Relaxed structures from a DFT study of the aqueous half-reaction [Cu(C2H3O3)(H2O)4]⁺ + e⁻ ⇌ [Cu(C2H3O3)(H2O)] + 3 H2O; ligand, in any protonation state: glycolate

They can include metastable forms and fragments. Learned potentials proposed many of the starting structures.

A dissolved species (2 C, 1 Cu, 7 H and 5 O atoms, singlet), relaxed in B3LYP-D4 in a continuum of water:
15
pbc="F F F"
Cu 1.262 -0.723 0.972
O -2.393 2.334 -1.33
C -1.58 2.197 -0.179
C -0.704 0.952 -0.247
O -0.795 0.223 -1.259
O 0.062 0.76 0.754
H -2.203 2.128 0.729
H -0.921 3.075 -0.063
O 0.895 -1.878 -1.049
O 2.649 -1.923 1.687
H -2.184 1.57 -1.9
H 0.208 -1.194 -1.254
H 0.4 -2.696 -0.882
H 2.711 -1.986 2.655
H 2.593 -2.839 1.367

A dissolved species (2 C, 1 Cu, 5 H and 4 O atoms, singlet), relaxed in B3LYP-D4 in a continuum of water:
12
pbc="F F F"
Cu 0.976 -0.316 0.926
O -0.916 0.795 -0.052
C -0.899 0.356 -1.405
C 0.009 -0.852 -1.667
O 0.811 -1.233 -0.742
O -0.059 -1.39 -2.786
H -1.912 0.116 -1.759
H -0.513 1.184 -2.021
O 1.461 0.419 2.655
H 1.951 -0.177 3.245
H 0.719 0.761 3.184
H -1.628 0.337 0.421

A dissolved species (2 C, 1 Cu, 7 H and 5 O atoms, singlet), relaxed in B3LYP-D4 in a continuum of water:
15
pbc="F F F"
Cu 0.009 0.465 1.502
O 2.071 -1.944 -1.711
C 0.925 -1.301 -2.239
C 0.187 -0.462 -1.202
O 0.693 -0.474 -0.029
O -0.835 0.162 -1.556
H 0.212 -2.044 -2.636
H 1.207 -0.635 -3.073
O -1.873 1.499 0.545
O -0.243 1.129 3.337
H 2.105 -1.704 -0.766
H -1.631 1.039 -0.301
H -2.681 1.062 0.853
H 0.557 1.224 3.879
H -0.703 1.983 3.396

A dissolved species (2 C, 1 Cu, 7 H and 5 O atoms, singlet), relaxed in B3LYP-D4 in a continuum of water:
15
pbc="F F F"
Cu -0.509 0.944 1.154
O -1.572 -2.268 -1.837
C -0.243 -1.825 -2.044
C 0.174 -0.727 -1.072
O -0.72 -0.375 -0.229
O 1.327 -0.256 -1.161
H -0.121 -1.432 -3.068
H 0.466 -2.664 -1.925
O -0.895 2.164 2.651
O 1.69 1.639 0.726
H -1.919 -1.743 -1.091
H 1.719 0.95 0.011
H -1.567 1.867 3.286
H -0.119 2.407 3.184
H 2.291 1.318 1.416

A dissolved species with 12 outer waters (2 C, 1 Cu, 31 H and 17 O atoms, singlet), relaxed in B3LYP-D4 in a continuum of water:
51
pbc="F F F"
Cu 0.513 -1.376 0.254
O -3.169 1.865 -1.851
C -2.188 1.725 -0.837
C -1.462 0.392 -0.929
O -1.761 -0.392 -1.852
O -0.577 0.192 -0.03
H -2.66 1.801 0.156
H -1.436 2.529 -0.911
O -0.214 -2.622 -1.568
O 1.845 -2.505 1.12
H -3.061 1.106 -2.456
H -0.862 -1.915 -1.802
H -0.719 -3.361 -1.15
H 1.996 -2.241 2.075
H 1.62 -3.475 1.097
O -1.346 -4.687 -0.171
H -0.491 -4.938 0.255
H -1.604 -5.462 -0.694
O 2.233 -1.633 3.592
H 1.981 -2.276 4.272
H 1.63 -0.856 3.733
O 1.179 -5.088 0.85
H 1.376 -5.709 1.568
H 1.674 -5.42 0.05
O 3.919 -2.074 -0.676
H 3.279 -2.235 0.055
H 4.693 -2.615 -0.459
O 0.567 0.489 3.959
H 0.861 1.048 4.694
H 0.471 1.106 3.185
O 2.364 -5.797 -1.454
H 3.296 -6.053 -1.39
H 2.367 -4.911 -1.909
O -2.96 4.443 -2.768
H -3.835 4.858 -2.715
H -3.11 3.5 -2.519
O 2.265 -3.317 -2.559
H 2.888 -2.843 -1.963
H 1.37 -3.024 -2.267
O -1.462 4.173 1.668
H -1.296 4.876 2.314
H -1.39 4.615 0.781
O 0.328 2.061 1.768
H -0.297 2.824 1.771
H -0.033 1.44 1.094
O -1.203 5.322 -0.787
H -1.852 5.048 -1.476
H -1.248 6.303 -0.755
O -1.248 8.114 -0.612
H -2.094 8.454 -0.278
H -1.14 8.544 -1.474

A dissolved species with 12 outer waters (2 C, 1 Cu, 29 H and 16 O atoms, singlet), relaxed in B3LYP-D4 in a continuum of water:
48
pbc="F F F"
Cu 0.643 0.938 -0.523
O -1.345 2.119 -1.001
C -1.673 1.796 -2.337
C -0.862 0.629 -2.904
O 0.16 0.217 -2.25
O -1.222 0.143 -3.994
H -2.742 1.551 -2.438
H -1.467 2.672 -2.974
O 1.358 1.176 1.229
H 2.248 0.77 1.455
H 1.177 2.04 1.702
H -1.915 1.588 -0.367
O -0.434 4.477 0.008
H -0.824 3.673 -0.415
H -1.168 5.105 0.085
O 3.475 -0.297 1.734
H 3.326 -0.927 0.987
H 3.129 -0.779 2.521
O -0.029 -2.086 -4.997
H 0.888 -1.86 -5.211
H -0.415 -1.256 -4.611
O 0.424 3.359 2.382
H -0.368 2.891 2.73
H 0.1 3.832 1.577
O -0.139 -4.084 -3.131
H 0.594 -4.695 -3.3
H -0.076 -3.4 -3.847
O 0.317 -2.301 -1.11
H 0.167 -3.025 -1.77
H 0.242 -1.474 -1.636
O 2.185 -1.68 3.791
H 1.293 -1.337 3.543
H 2.331 -1.375 4.699
O -2.767 0.702 0.705
H -2.377 -0.202 0.711
H -2.516 1.086 1.574
O -1.552 -1.815 0.812
H -2.109 -2.596 0.952
H -0.908 -2.062 0.098
O 2.96 -2.101 -0.307
H 3.452 -1.905 -1.118
H 2.018 -2.186 -0.595
O -0.141 -0.543 2.824
H -0.658 -1.101 2.196
H 0.39 0.038 2.232
O -1.719 1.685 3.132
H -2.245 1.758 3.943
H -1.207 0.842 3.213

A dissolved species with 12 outer waters (2 C, 1 Cu, 33 H and 18 O atoms, singlet), relaxed in B3LYP-D4 in a continuum of water:
54
pbc="F F F"
Cu 0.266 -1.715 -0.786
O 0.924 -3.127 3.498
C -0.204 -2.298 3.351
C -0.563 -1.962 1.908
O -1.537 -1.181 1.718
O 0.147 -2.461 0.988
H -0.081 -1.333 3.877
H -1.07 -2.804 3.807
O 2.489 -1.05 -0.301
O -0.103 -1.009 -2.56
O -1.175 1.186 0.328
H 1.697 -2.679 3.084
H 2.229 -0.11 -0.137
H 3.055 -1.05 -1.11
H 0.59 -0.371 -2.891
H -0.953 -0.501 -2.508
H -1.588 1.052 -0.553
H -1.301 0.324 0.788
O 1.55 1.428 0.402
H 0.565 1.356 0.344
H 1.765 1.339 1.362
O 1.479 1.344 -6.104
H 0.72 1.934 -6.242
H 2.235 1.836 -6.464
O 2.44 2.704 -1.816
H 2.148 2.336 -0.945
H 1.924 3.516 -1.934
O -2.601 2.693 2.135
H -3.335 3.146 1.692
H -2.104 2.241 1.409
O -5.388 -0.407 1.385
H -5.755 0.429 1.059
H -4.724 -0.144 2.074
O -3.458 -1.488 -0.306
H -2.712 -1.467 0.334
H -4.211 -1.114 0.211
O 3.817 -1.056 -2.707
H 3.157 -0.429 -3.097
H 4.663 -0.585 -2.733
O 2.986 -1.692 2.299
H 2.912 -1.56 1.319
H 3.917 -1.896 2.474
O -3.407 0.215 3.182
H -2.696 -0.342 2.788
H -3.168 1.129 2.904
O 2.075 0.817 3.032
H 2.46 -0.076 2.863
H 2.77 1.31 3.493
O 1.813 0.618 -3.466
H 1.701 0.919 -4.399
H 1.994 1.427 -2.923
O -2.405 0.291 -2.022
H -2.91 -0.364 -1.463
H -3.04 0.679 -2.641

A dissolved species (2 C, 1 Cu, 13 H and 8 O atoms, charge +1, doublet), relaxed in B3LYP-D4 in a continuum of water:
24
pbc="F F F"
Cu 0.835 -0.33 -0.279
O -4.023 1.472 1.112
C -3.102 1.344 0.047
C -1.825 0.637 0.479
O -0.956 0.464 -0.437
O -1.715 0.284 1.673
H -2.82 2.336 -0.348
H -3.547 0.771 -0.784
O 2.729 -1.09 -0.321
O 1.775 1.718 0.442
O 0.062 -2.428 -1.008
O 0.588 -0.919 1.642
O 1.135 0.263 -2.22
H -3.589 1.098 1.902
H 2.806 -1.936 0.152
H 3.362 -0.493 0.113
H 2.478 2.057 -0.133
H 2.182 1.668 1.321
H 0.593 -2.809 -1.725
H 0.104 -3.087 -0.297
H 1.257 -0.539 2.235
H -0.288 -0.49 1.881
H 1.658 -0.369 -2.742
H 0.302 0.379 -2.706

A dissolved species (2 C, 1 Cu, 11 H and 7 O atoms, charge +1, doublet), relaxed in B3LYP-D4 in a continuum of water:
21
pbc="F F F"
Cu 0.289 0.763 0.858
O -2.063 -1.751 -3.248
C -1.032 -0.864 -2.867
C -0.985 -0.643 -1.362
O -0.171 0.262 -0.969
O -1.703 -1.35 -0.626
H -0.038 -1.247 -3.167
H -1.177 0.107 -3.365
O -1.149 -0.348 1.696
O 0.617 1.649 2.642
O 1.994 -0.712 1.053
O 1.446 2.221 0.048
H 2.361 -0.761 1.95
H 0.346 1.119 3.412
H -1.486 -0.891 0.919
H 1.284 3.116 0.394
H -2.318 -2.258 -2.456
H 1.541 1.902 2.807
H -0.804 -0.977 2.351
H 1.323 2.284 -0.915
H 1.726 -1.621 0.846

A dissolved species (2 C, 1 Cu, 9 H and 6 O atoms, charge +1, doublet), relaxed in B3LYP-D4 in a continuum of water:
18
pbc="F F F"
Cu 0.08 0.203 0.604
O -1.113 -0.985 -0.504
C -0.362 -1.888 -1.335
C 1.098 -1.889 -0.898
O 1.444 -1.011 -0.016
O 1.878 -2.701 -1.4
H -0.413 -1.567 -2.386
H -0.775 -2.903 -1.244
O 0.358 1.802 -0.961
O 1.332 1.01 1.966
O -1.479 1.083 1.507
H -2.293 1.094 0.974
H 0.966 1.083 2.864
H -0.468 2.075 -1.393
H -1.813 -0.542 -1.013
H -1.332 2.006 1.777
H 0.731 2.622 -0.601
H 2.16 0.506 2.059

A dissolved species (2 C, 1 Cu, 7 H and 5 O atoms, charge +1, doublet), relaxed in B3LYP-D4 in a continuum of water:
15
pbc="F F F"
Cu -0.105 -0.163 -0.709
O 0.647 1.057 0.654
C 0.733 0.455 1.961
C 0.443 -1.035 1.844
O 0.047 -1.46 0.685
O 0.58 -1.763 2.826
H 1.743 0.608 2.368
H -0.008 0.909 2.634
O -0.663 -1.535 -2.022
O -0.203 1.25 -2.083
H -0.283 2.161 -1.747
H -1.043 -2.338 -1.625
H 0.286 1.96 0.695
H -0.893 1.148 -2.761
H -1.282 -1.254 -2.719

A dissolved species with 12 outer waters (2 C, 1 Cu, 37 H and 20 O atoms, charge +1, doublet), relaxed in B3LYP-D4 in a continuum of water:
60
pbc="F F F"
Cu 0.295 0.782 -0.115
O -4.687 2.122 1.557
C -3.813 2.097 0.447
C -2.438 1.559 0.812
O -1.596 1.483 -0.138
O -2.228 1.232 2.005
H -3.677 3.11 0.029
H -4.225 1.461 -0.355
O 2.236 0.234 0.005
O 0.976 3.057 0.652
O -0.584 -1.235 -0.961
O 0.175 0.254 1.838
O 0.533 1.382 -2.037
H -4.166 1.839 2.331
H 2.391 -0.734 0.161
H 2.843 0.512 -0.739
H 1.549 3.36 -0.082
H 1.586 2.833 1.377
H 0.126 -1.812 -1.324
H -1.07 -1.792 -0.306
H 0.897 0.72 2.326
H -0.707 0.624 2.131
H 0.998 0.701 -2.596
H -0.35 1.556 -2.471
O 1.543 -2.676 -1.98
H 2.024 -2.733 -1.118
H 1.461 -3.581 -2.315
O 1.952 -0.418 -3.434
H 1.841 -1.301 -3.001
H 1.797 -0.553 -4.381
O -3.066 -1.373 2.855
H -2.843 -0.452 2.613
H -2.408 -1.622 3.547
O 3.842 1.023 -1.99
H 3.325 0.547 -2.676
H 3.518 1.947 -2.036
O 2.356 3.41 -1.792
H 1.618 2.808 -2.048
H 2.301 4.172 -2.388
O -1.904 -2.791 0.863
H -2.451 -3.532 0.567
H -2.432 -2.303 1.552
O 2.564 -2.408 0.502
H 3.397 -2.73 0.877
H 1.862 -2.559 1.188
O 0.481 -2.458 2.236
H 0.387 -1.482 2.13
H -0.287 -2.804 1.727
O -2.314 -0.929 -3.07
H -1.901 -1.351 -3.839
H -1.68 -1.078 -2.323
O -1.087 -2.312 4.574
H -0.69 -1.674 5.186
H -0.423 -2.422 3.855
O -1.976 1.797 -2.879
H -2.125 1.852 -1.912
H -2.182 0.853 -3.081
O 2.495 1.484 2.513
H 3.135 1.294 3.215
H 2.806 1.01 1.714

A dissolved species with 12 outer waters (2 C, 1 Cu, 33 H and 18 O atoms, charge +1, doublet), relaxed in B3LYP-D4 in a continuum of water:
54
pbc="F F F"
Cu -1.052 -1.212 0.751
O -1.978 -1.568 -0.991
C -1.272 -2.486 -1.824
C -0.037 -3.024 -1.118
O 0.187 -2.586 0.07
O 0.687 -3.845 -1.701
H -0.953 -1.991 -2.753
H -1.925 -3.333 -2.084
O 0.289 0.454 -0.027
O -0.189 -1.15 2.562
O -2.646 -0.245 1.418
H -3.349 -0.107 0.728
H -0.007 -0.212 2.848
H 0.047 1.337 0.288
H -2.095 -0.677 -1.463
H -2.45 0.666 1.772
H 1.221 0.315 0.285
H 0.696 -1.586 2.516
O 0.297 1.41 3.274
H 0.497 1.578 4.207
H 1.03 1.841 2.745
O 0.808 3.787 -0.327
H 1.233 3.569 -1.171
H -0.128 3.497 -0.435
O -2.167 0.725 -2.209
H -2.062 1.464 -1.56
H -1.302 0.682 -2.666
O 2.184 2.507 1.737
H 2.554 1.691 1.335
H 1.7 2.954 1.002
O 3.29 -0.67 -1.967
H 2.411 -0.449 -2.337
H 3.308 -1.653 -1.879
O 2.887 0.039 0.639
H 3.126 -0.206 -0.292
H 2.807 -0.81 1.128
O -4.575 0.283 -0.4
H -5.21 -0.44 -0.525
H -4.138 0.379 -1.263
O -2.024 2.22 2.207
H -1.173 2.037 2.686
H -2.597 2.695 2.828
O -1.827 2.854 -0.459
H -1.966 2.675 0.504
H -2.438 3.574 -0.678
O 0.656 0.39 -2.728
H 0.993 1.255 -3.007
H 0.534 0.467 -1.749
O 2.179 -2.344 1.878
H 1.65 -2.707 1.132
H 2.661 -3.089 2.267
O 3.383 -3.39 -1.488
H 2.432 -3.651 -1.523
H 3.813 -3.913 -2.181

A dissolved species (2 C, 1 Cu, 5 H and 4 O atoms, singlet), relaxed in B3LYP-D4 in a continuum of water:
12
pbc="F F F"
Cu -0.716 0.277 -1.816
O 1.191 -0.343 2.988
C 1.463 0.251 1.733
C 0.35 -0.018 0.728
O -0.626 -0.7 1.078
O 0.528 0.503 -0.432
H 2.405 -0.143 1.313
H 1.579 1.344 1.838
O -1.908 0.141 -3.318
H 0.334 -0.8 2.89
H -2.855 0.106 -3.098
H -1.746 -0.618 -3.906

A dissolved species (2 C, 1 Cu, 9 H and 6 O atoms, singlet), relaxed in B3LYP-D4 in a continuum of water:
18
pbc="F F F"
Cu 0.425 0.944 -1
O -1.096 -3.508 1.501
C -1.399 -2.669 0.401
C -0.428 -1.498 0.294
O -0.625 -0.693 -0.667
O 0.483 -1.418 1.154
H -1.355 -3.239 -0.544
H -2.42 -2.262 0.495
O 1.389 2.204 -2.29
O 2.11 0.68 0.648
O -0.537 2.679 0.216
H -0.312 -3.112 1.927
H 1.286 3.14 -2.054
H 1.1 2.144 -3.215
H 1.58 -0.097 0.965
H 1.996 1.361 1.328
H -1.336 3.01 -0.225
H -0.859 2.334 1.064

A dissolved species (2 C, 1 Cu, 5 H and 4 O atoms, singlet), relaxed in B3LYP-D4 in a continuum of water:
12
pbc="F F F"
Cu -0.648 0.149 -1.821
O 0.996 -0.379 3.089
C 1.375 0.116 1.819
C 0.283 -0.104 0.779
O -0.77 -0.668 1.119
O 0.559 0.329 -0.398
H 2.293 -0.385 1.465
H 1.587 1.198 1.872
O -1.84 -0.045 -3.314
H 0.101 -0.753 2.977
H -1.414 -0.103 -4.187
H -2.522 0.644 -3.398

A dissolved species (2 C, 1 Cu, 5 H and 4 O atoms, singlet), relaxed in B3LYP-D4 in a continuum of water:
12
pbc="F F F"
Cu -0.491 0.103 -1.906
O 0.879 -0.234 3.115
C 1.378 0.035 1.818
C 0.286 -0.065 0.76
O -0.87 -0.351 1.11
O 0.676 0.163 -0.442
H 2.179 -0.678 1.556
H 1.81 1.05 1.772
O -1.552 0.052 -3.506
H -0.073 -0.419 3.005
H -1.917 0.909 -3.79
H -2.305 -0.564 -3.492

A dissolved species (2 C, 1 Cu, 5 H and 4 O atoms, singlet), relaxed in B3LYP-D4 in a continuum of water:
12
pbc="F F F"
Cu -0.747 0.32 -1.764
O 1.096 -0.533 3.031
C 1.365 0.152 1.822
C 0.282 -0.1 0.78
O -0.675 -0.835 1.068
O 0.465 0.493 -0.345
H 2.332 -0.172 1.4
H 1.427 1.24 1.999
O -1.971 0.214 -3.242
H 0.258 -1.013 2.889
H -1.995 -0.645 -3.699
H -1.84 0.879 -3.939

A dissolved species with 12 outer waters (2 C, 1 Cu, 31 H and 17 O atoms, singlet), relaxed in B3LYP-D4 in a continuum of water:
51
pbc="F F F"
Cu -0.025 -0.82 1.472
O 2.243 -2.195 -3.12
C 1.952 -2.643 -1.813
C 1.515 -1.549 -0.842
O 1.74 -0.34 -1.103
O 0.937 -1.964 0.214
H 2.823 -3.149 -1.354
H 1.142 -3.384 -1.881
O 0.918 1.23 0.97
O -1.534 -0.473 2.686
H 2.956 -1.519 -3.097
H 1.324 0.813 0.173
H 0.189 1.795 0.625
H -2.175 0.113 2.2
H -1.308 -0.027 3.554
O 2.347 1.066 -5.145
H 2.031 1.979 -5.067
H 1.555 0.501 -4.952
O -2.653 -0.918 -1.077
H -2.296 -1.766 -0.72
H -2.896 -0.379 -0.296
O -1.247 2.497 -0.206
H -1.312 3.428 -0.466
H -1.104 1.979 -1.039
O 0.318 -0.663 -4.45
H -0.156 -0.187 -3.734
H 0.927 -1.272 -3.971
O -1.592 -3.301 -0.111
H -1.921 -3.295 0.818
H -0.656 -3.026 -0.04
O -3.093 0.936 1.039
H -3.933 1.36 1.269
H -2.528 1.635 0.625
O -2.504 -3.082 2.522
H -3.472 -3.08 2.581
H -2.237 -2.148 2.681
O 0.337 3.036 4.564
H -0.232 3.64 4.063
H 1.103 2.845 3.964
O -0.874 0.643 4.99
H -1.633 0.794 5.575
H -0.465 1.539 4.853
O -0.735 0.668 -2.171
H 0.115 0.399 -1.769
H -1.403 0.032 -1.797
O 2.406 2.342 2.935
H 1.925 1.961 2.156
H 2.92 3.083 2.582
O 3.793 0.139 -2.942
H 3.346 0.548 -3.719
H 3.12 0.177 -2.23

A dissolved species with 12 outer waters (2 C, 1 Cu, 33 H and 18 O atoms, singlet), relaxed in B3LYP-D4 in a continuum of water:
54
pbc="F F F"
Cu 0.044 0.411 -0.107
O -1.44 -4.073 2.533
C -1.502 -3.438 1.265
C -0.888 -2.043 1.312
O -0.911 -1.379 0.232
O -0.401 -1.66 2.403
H -0.956 -4.03 0.51
H -2.55 -3.353 0.933
O 1.4 0.717 -1.703
O 1.085 0.52 1.884
O -1.155 2.204 -0.232
H -0.957 -3.453 3.116
H 2.131 1.308 -1.401
H 0.937 1.18 -2.45
H 0.547 -0.219 2.265
H 0.862 1.355 2.356
H -1.865 2.058 -0.907
H -1.616 2.339 0.632
O 2.963 -2.459 0.231
H 3.244 -1.578 0.553
H 2.621 -2.292 -0.673
O 3.626 0.155 1.186
H 4.234 0.193 1.939
H 2.713 0.281 1.564
O 0.017 1.767 -3.757
H -0.68 1.066 -3.799
H -0.458 2.574 -3.506
O -1.861 -0.228 -3.648
H -2.305 -0.553 -4.445
H -1.496 -1.034 -3.182
O 1.91 -1.858 -2.321
H 2.491 -1.954 -3.091
H 1.813 -0.881 -2.174
O -2.124 2.554 2.31
H -1.227 2.817 2.626
H -2.676 3.34 2.432
O 1.09 3.82 0.232
H 0.326 3.303 -0.104
H 1.884 3.31 -0.041
O 3.306 2.248 -0.518
H 3.586 1.546 0.123
H 4.11 2.547 -0.968
O -0.841 -2.324 -2.322
H -0.968 -2.076 -1.374
H 0.134 -2.26 -2.44
O -3.948 -4.581 3.593
H -3.041 -4.423 3.242
H -3.913 -5.474 3.968
O 0.531 3.052 2.773
H 0.998 3.533 3.473
H 0.821 3.449 1.908
O -3.063 1.69 -2.102
H -2.716 0.94 -2.644
H -3.869 1.351 -1.684
